Calculated properties

- reaction Ru(C2H5)Cp(CO)2* + H* → RuCp(CO)2* + C2H6* on Ru(10-15) precovered with 11.8 H per nm², 1.69 nm² cell: harmonic transition-state theory on rev-vdW-DF2 (remark: this method missed its lab check on clean surfaces' barriers; may be too fast, as any rise to the separated fragments isn't counted) log10 of the site-normalized forward rate constant in s⁻¹ at unit coverages, 200 °C 0.3, log10 of the site-normalized forward rate constant in s⁻¹ at unit coverages, 300 °C 2.6, log10 of the site-normalized forward rate constant in s⁻¹ at unit coverages, 400 °C 4.2
- α-AlF3(11-20), reaction Al* + 3 F* + 3 Zn(C2H5)2(g) → Al vacancy + Al(C2H5)3(g) + 3 ZnF(C2H5)(g) at a top Al atom (originally bonded to 5 F), 1.39 nm² cell: ωB97M-V//r2SCAN+rVV10 (remark: r2SCAN+rVV10 missed its lab check on which materials etch) energy of the overall reaction per atom removed 6.35 eV
- unmodified copper (100), ordered monolayer of the phosphonic acid C6H6F9O3P (R-PO(OH)2 → RPO3H* + ½ H2, R = 1H,1H,2H,2H-perfluorohexyl), 3.16 molecules per nm², 1 per cell: optB88-vdW on rev-vdW-DF2 geometries (remark: this kind of calculation missed its lab check; such changes were mostly too negative; noisy by about 0.05 eV) work function change upon coating -0.38 eV
- amorphous InGaZnO4 (cooled at 3 K/ps), O atom (bonded to 1 In, 1 Ga and 2 Zn at 1.85 to 2.25 Å), defect-free, quenched sample 6: r2SCAN with semicore states (remark: such values missed their lab check; a learned potential made the glass) C_Q (e²qQ/h) of ¹⁷O 2.57 MHz